First-principles data

- reaction of adsorbed SiH4 with adsorbed F to form adsorbed SiH3 and adsorbed HF on the Si-terminated (112) surface of MoSi2 in the tetragonal structure: rev-vdW-DF2 Si-H bond length in the transition state (breaking bond) 1.87 Å, H-F bond length in the transition state (forming bond) 1.26 Å, imaginary frequency of the transition state (magnitude, rigid slab) 1068 cm⁻¹, total net Bader charge of the adsorbed species in the TS geometry -0.50 e, ZPE correction to the forward barrier -0.10 eV
- the reaction SiHI* → SiI* + H* on Si-terminated Mo3Si(110): rev-vdW-DF2 Si-H bond length in the transition state (breaking bond) 2.36 Å, imaginary frequency of the transition state (magnitude, rigid slab) 464 cm⁻¹, total net Bader charge of the adsorbed species in the TS geometry -0.37 e, ZPE correction to the forward barrier -0.05 eV
- NiSi(111), Ni/Si-terminated: cyclo[CH(SiH2)CHCHCHCH]* → cyclo[CH(SiH)CHCHCHCH]* + H*: rev-vdW-DF2 (remark: the surface itself rearranges; a lower path, on which other bonds change too, may exist) Si-H bond length in the transition state (breaking bond) 2.20 Å, imaginary frequency of the transition state (magnitude, rigid slab) 377 cm⁻¹, total net Bader charge of the adsorbed species in the TS geometry -1.77 e, ZPE correction to the forward barrier -0.07 eV
- the reaction SiH3OC(CH3)(CHC(CH3)(O))* → SiH2OC(CH3)(CHC(CH3)(O))* + H* on Mo(321): rev-vdW-DF2 (remark: it probably has a faster way to split) Si-H bond length in the transition state (breaking bond) 1.80 Å, imaginary frequency of the transition state (magnitude, rigid slab) 283 cm⁻¹, total net Bader charge of the adsorbed species in the TS geometry -2.07 e, ZPE correction to the forward barrier -0.12 eV